PBEsol, with the gap widened to HSE06's predicts that CdBe₅Se₆ (space group No. 115) (carriers: holes) has an electronic permittivity with the gap widened to HSE06's of 5.7 and a static permittivity with the gap widened to HSE06's of 8.0.
PBEsol, with the gap widened to HSE06's predicts that InGaO3 (space group R-3) (carriers: electrons) has an electronic permittivity with the gap widened to HSE06's of 4.2 and a static permittivity with the gap widened to HSE06's of 13.8.
PBEsol, with the gap widened to HSE06's predicts that CuAu₂TaTe₄ (space group No. 111) (carriers: holes) has an electronic permittivity with the gap widened to HSE06's of 9.3 and a static permittivity with the gap widened to HSE06's of 10.1.
PBEsol, with the gap widened to HSE06's predicts that LiAl₃SiAs₂ (space group No. 156) (carriers: holes) has an electronic permittivity with the gap widened to HSE06's of 10.4 and a static permittivity with the gap widened to HSE06's of 12.9.
PBEsol, with the gap widened to HSE06's predicts that Rb₂Tl₂PbO₆ (space group No. 12) has an electronic permittivity with the gap widened to HSE06's of 4.0 and a static permittivity with the gap widened to HSE06's of 11.5.
PBEsol, with the gap widened to HSE06's gives MgHfN₂ (space group No. 166) (carriers: holes) an electronic permittivity with the gap widened to HSE06's of 7.0 and a static permittivity with the gap widened to HSE06's of 52.3.
PBEsol, with the gap widened to HSE06's predicts that HgZn₂BeSe₄ (space group No. 82) (carriers: electrons) has an electronic permittivity with the gap widened to HSE06's of 6.8 and a static permittivity with the gap widened to HSE06's of 11.2.